[HISS] a-InGaZnO₄ (cooled at 270 K/ps) with interstitial O, at a site where it rests at charge 0 as a peroxide ion, with O bonded to Zn at 2.01 Å, Zn at 2.05 Å, In at 2.34 Å, and O bonded to Zn at 2.06 Å, Ga at 2.14 Å (remark: a learned potential made the glass; not checked against measurements, and a related check on crystals missed; a single hole may be bound too weakly; one site in one model; a lower form of another sort isn't counted): (−1/−2) level's depth below the conduction band minimum = 1.86 eV, (−1/−2) level relative to the valence band maximum = 1.47 eV
[transition-state theory on HSE06-D3(BJ)//r2SCAN+rVV10] Si(111), with one OH on each top Si atom, reaction O-H* + HfCl4 → O-HfCl3* + HCl (first ligand exchange), 1.15 nm² cell (remark: r2SCAN+rVV10 missed its lab check on barriers): log10 of the surface reaction rate constant in s⁻¹, starting from the adsorbed state, at 100 °C = 8.9, log10 of the surface reaction rate constant in s⁻¹, starting from the adsorbed state, at 200 °C = 9.6, log10 of the surface reaction rate constant in s⁻¹, starting from the adsorbed state, at 300 °C = 10.0, log10 of the surface reaction rate constant in s⁻¹, starting from the adsorbed state, at 400 °C = 10.3
[r2SCAN-D4//ωB97X-D3(BJ)] gas-phase complex formed between HfCl₄ and (CH₃)₂NNH₂ before protolysis releases HCl and leaves Hf(CH₃N(CH₃)NH)Cl₃, singlet (remark: not checked against measurements): enthalpy change from the free reactants at 298 K = -101.6 kJ mol⁻¹
[DD-PBE0 on HSE06 geometries] ZB gallium arsenide, cobalt at the gallium position (CoGa), charge -1, spin 3/2, about Td symmetry, nucleus: Ga with 4 As at 2.45 to 2.46 Å, 6.94 Å from the atom with the most spin, mean of 12 alike: spin density integrated over the atom's Voronoi cell = 0.000 electrons
[r²SCAN] amorphous oxide of In and Ga in the atomic ratio 1:5, O atom (bonded to 3 Ga; 3.78 Å from the defect) at interstitial H (charge -1; as a hydroxyl; nearest metals Ga at 2.4 Å, Ga at 2.5 Å, Ga at 2.5 Å, Ga at 2.7 Å and Ga at 2.8 Å) (remark: not checked against measurements; a learned potential made the glass; metals trap two of the electrons, and in HSE06 such forms are almost never as stable as charge +1; without the cell's charged background, about 0.2 eV higher per unit of positive charge; with the core hole its sign may differ): O 1s BE shift (initial state only) vs. mean O BE of the defect-free film = 0.97 eV, O 1s binding energy shift in the initial-state approximation, relative to the same atom without the defect = -0.04 eV
[r2SCAN with half a core hole] amorphous oxide with a metal composition of In:Ga:Zn = 5:1:6, O atom (of a hydroxyl; neighbours In at 2.18 Å (which has 5 O), In at 2.22 Å (6 O), In at 2.55 Å (6 O); H at 0.971 Å; 0.97 Å from the defect) at interstitial H (charge +1; as a hydroxyl; nearest metals In at 2.6 Å, In at 2.7 Å, In at 2.7 Å, Zn at 2.9 Å and Ga at 2.9 Å) (remark: such values missed their lab check; a learned potential made the glass; includes a lasting rearrangement of the glass): defect-induced shift of the same atom's O K-edge onset = 2.27 eV, O K-edge absorption centroid shift relative to the same atom without the defect = 1.41 eV
[HSE06 on r2SCAN geometries] an extra Rh atom in amorphous SrTiO3, charge +3, Fermi level at mid-gap, mean over cells' lowest sites (remark: not checked against measurements; a learned potential made the glass): solution energy relative to a free Rh atom = -2.89 eV
[rev-vdW-DF2] CH₃CH(CH₃)NCHCH₃* → CH₃CH(CH₃)NCCH₃* + H* step on the (001) face of Al/Cu-terminated η2-CuAl, indexed with b < c < a (remark: this method missed its lab check): energy barrier for the surface reaction from the adsorbed initial state = 0.44 eV, energy of the activated complex relative to the reactant in the gas phase = -1.31 eV